LaInZnTe3 in P21/m by PET-MAD-S 1.6 (machine-learned potential) (remark: without LO-TO splitting) => highest zone-center phonon frequency 183 cm⁻¹
InGaSSe in P2/m by r²SCAN (remark: doubtful: it relaxed to a cell whose proportions differ from the given one's by over 8%) => volume 26 Å³ per atom
Ge5Si5C2 in P1, neutral Ge vacancy (VGe) (site 4 of 5), 24-site supercell, all Δμ = 0 relative to the elemental phases by r²SCAN => formation energy 1.4 eV
TiVO4 in C2/m by HSE06 => lattice constant a 12.15 Å, lattice constant b 3.722 Å, lattice constant c 6.426 Å, density 3.889 g/cm³, mean distance to the nearest neighbour 1.806 Å, β of the conventional cell 106.9 °
Ag5Hg4P8Cl5 in C2/m, neutral P vacancy (VP) (next to 1 Ag, 2 Hg and 1 P), 44-site supercell, all Δμ = 0 relative to the elemental phases by PBEsol => formation energy 2.2 eV
TaV5W4 in P4/mmm by PBEsol => lowest optical phonon at the zone centre (negative if imaginary) 39.68 cm⁻¹
RbK2I3 in P-3m1 by PBEsol => calculated widest gap near the Fermi level 3.819 eV, calculated gap between filled and empty levels 3.819 eV
Ti2VMo5N4 in Pmm2, neutral Mo vacancy (site 1 of 5), 24-atom cell by r²SCAN => density of states within about 0.4 eV of the Fermi level 0.558 states/eV per atom
UCdO4(010) surface in Cmmm, thickness t = 7.1 Å by PBEsol => surface energy 0.3 J/m²
NiCu3(110) surface in P4/mmm, thickness t = 7.1 Å by mBEEF => density of states within about 0.2 eV of the Fermi level 0.527 states/eV per atom
Bi3SbGa2Te9 in Cm by optB88-vdW (remark: doubtful: the gap is so narrow that the bands may be inverted) => mean electron effective mass 0.18 electron masses
LiZrNiIn in F-43m, neutral In-on-Ni antisite (InNi), 32-atom supercell by HSE06 (remark: doubtful) => calculated widest gap near the Fermi level 0.600 eV, net spin moment of the cell 0.250 μB, largest spin moment on one atom 0.020 μB
AgAuAl2O4 in P-6m2 by r²SCAN => mean electron effective mass 0.56 electron masses
In3Ga3SeTe5 in Cm, Hg dopant on a Ga site (HgGa) (site 2 of 3), 1 out of 9 by LDA (remark: doubtful: it includes the strain energy of another functional's geometry) => substitution energy 0.9 eV
NiAu2Zn in P4mm by r²SCAN => volume 15 Å³ per atom
In2Al(001) surface in C2/c, thickness t = 13.3 Å by PET-MAD-S 1.6 (machine-learned potential) (remark: doubtful) => surface energy 0.5 J/m²